Within r2SCAN, Ti₂Ta₂NbVC₆ (No. 38) is found to have a formation enthalpy of -0.81 eV per atom.